Calculated properties

chalcopyrite CdP<sub>2</sub>Si | GLLB-SC | hole effective mass (harmonic mean over directions) 0.327 mₑ [experimental value: hole mass = 0.7 m_e (chalcopyrite)]
GeO<sub>2</sub> in P2<sub>1</sub>/c | rev-vdW-DF2 (remark: doubtful) | hole effective mass (harmonic mean over directions) 7.959 mₑ
Ga4AlPN6 in R3 | r2SCAN | hole effective mass (harmonic mean over directions) 1.243 mₑ | polycrystalline shear modulus in the Voigt-Reuss-Hill approximation 49.23 GPa | polycrystalline Young's modulus (Hill) 135.4 GPa | c<sub>11</sub> 304.9 GPa | c<sub>12</sub> 128.9 GPa
AsBa<sub>2</sub>BiLi<sub>2</sub> in P-6m2, on the lattice of Li2Ba2SbBi | WC | hole effective mass (harmonic mean over directions) 0.196 mₑ
AsCaLi in P-6m2 | SCAN+rVV10 | hole effective mass (harmonic mean over directions) 0.734 mₑ
2H-CuO<sub>2</sub>Y in P6<sub>3</sub>/mmc, -4.5% biaxial strain in the (0001) plane | LDA (remark: doubtful) | hole effective mass (harmonic mean over directions) 1.637 mₑ
I<sub>2</sub>La<sub>2</sub>Pb in R-3m, -0.5% biaxial strain in the (001) plane | r2SCAN+rVV10 | hole effective mass (harmonic mean over directions) 0.626 mₑ | energy difference ΔE with respect to the unstrained lattice 0.421 meV/atom | average in-plane normal stress (+ tensile, − compressive) -0.225 GPa
C<sub>4</sub>H<sub>6</sub>N<sub>2</sub>O<sub>4</sub> in P-1, at 3 GPa | LDA (remark: doubtful) | hole effective mass (harmonic mean over directions) 2.990 mₑ
CdMg<sub>4</sub>S<sub>3</sub>Te<sub>2</sub> in Imm2 | HLE17 | hole effective mass (harmonic mean over directions) 0.724 mₑ
HfO<sub>6</sub>SiZn<sub>2</sub> in R3 | r2SCAN | hole effective mass (harmonic mean over directions) 2.997 mₑ | polycrystalline shear modulus in the Voigt-Reuss-Hill approximation 112.4 GPa | polycrystalline Young's modulus (Hill) 289.9 GPa | c<sub>11</sub> 431.6 GPa | c<sub>12</sub> 180.7 GPa
AgCr<sub>2</sub>O<sub>8</sub>Sc in I-4m2 | PBEsol | hole effective mass (harmonic mean over directions) 2.062 mₑ
Bi4Sb2Se9 in Cm | r2SCAN+D3(BJ) | hole effective mass (harmonic mean over directions) 0.276 mₑ
LuHf2NbO8 in I-4m2 | AM05 | hole effective mass (harmonic mean over directions) 3.871 mₑ
Cl<sub>6</sub>Cs<sub>2</sub>LiSc in Fm-3m | PBEsol (remark: doubtful) | hole effective mass (harmonic mean over directions) 1.405 mₑ
Cd<sub>5</sub>HgSSe<sub>5</sub> in R3 | PBEsol | hole effective mass (harmonic mean over directions) 0.119 mₑ
Al2Se5 in C2/m, at 4.5 GPa | r2SCAN+D3(BJ) (remark: doubtful) | hole effective mass (harmonic mean over directions) 0.804 mₑ
F<sub>6</sub>PtTl<sub>2</sub> in P-3m1 | LDA (remark: doubtful) | hole effective mass (harmonic mean over directions) 1.711 mₑ
K2SI3Br3 in Fmm2, +2.4% biaxial strain in the (001) plane, other dimensions held | PBEsol (remark: doubtful) | hole effective mass (harmonic mean over directions) 0.763 mₑ
Cu<sub>2</sub>O<sub>2</sub>Sr in I4<sub>1</sub>/amd | PBEsol | hole effective mass (harmonic mean over directions) 0.658 mₑ
C<sub>2</sub>N<sub>2</sub>S<sub>2</sub>Se in Pnma, at 1.5 GPa | r2SCAN+D4 | hole effective mass (harmonic mean over directions) 1.883 mₑ
thoreaulite (O<sub>6</sub>SnTa<sub>2</sub>), at 5 GPa | PBEsol | hole effective mass (harmonic mean over directions) 1.046 mₑ
Cd<sub>2</sub>Hg<sub>3</sub>S<sub>6</sub>Zn in Cm | EV93 | hole effective mass (harmonic mean over directions) 0.347 mₑ
C<sub>8</sub>H<sub>6</sub>Cl<sub>2</sub>N<sub>2</sub> in Pca2<sub>1</sub> | MS-PBEl | hole effective mass (harmonic mean over directions) 1.775 mₑ
Mg4Cd4Te3SSe4 in P1, on the lattice of Mg4Pb4Te3SSe4 | r2SCAN (remark: doubtful) | hole effective mass (harmonic mean over directions) 0.473 mₑ
PtS<sub>6</sub>SnZr in P3m1, +1% biaxial strain in the (0001) plane | LDA | hole effective mass (harmonic mean over directions) 1.556 mₑ
delafossite AgInO<sub>2</sub>, +3.38% shear strain between [1-100] and [11-20] | r2SCAN (remark: doubtful) | hole effective mass (harmonic mean over directions) 0.855 mₑ
C<sub>2</sub>H<sub>5</sub>N<sub>3</sub>S<sub>3</sub> in Cc | LDA | hole effective mass (harmonic mean over directions) 3.495 mₑ
N<sub>6</sub>Sc<sub>5</sub>Y in P4/mmm | r2SCAN | hole effective mass (harmonic mean over directions) 0.349 mₑ
Pb<sub>3</sub>Sn<sub>2</sub>Te<sub>6</sub>Zn in C2/m | r2SCAN (remark: doubtful) | hole effective mass (harmonic mean over directions) 0.107 mₑ
MgNiO<sub>6</sub>Sn<sub>2</sub> in R3 | HSE06 | hole effective mass (harmonic mean over directions) 2.014 mₑ | maximum site-projected spin moment 1.756 μB
C<sub>10</sub>H<sub>10</sub>Br<sub>2</sub>N<sub>2</sub>Pd in C2/m | LDA (remark: doubtful) | hole effective mass (harmonic mean over directions) 4.180 mₑ
PS<sub>2</sub> in C2/m, on the lattice of AsS2 | rev-vdW-DF2 | hole effective mass (harmonic mean over directions) 0.337 mₑ